formula, functional, r(W–H) of the reacting bond in the first reactant [Å], Mayer bond order in reactant 1 of the W–H bond involved in the reaction, atomic charge of W in the first reactant from Hirshfeld population analysis [e], second reactant's reacting H–I bond length [Å], BO_Mayer(H–I) of the reacting bond in reactant 2
gas-phase protolysis WHCp2I + HI → WCp2I2 + H2, ωB97X-D3(BJ), 1.69, 0.88, 0.23, 1.61, 0.99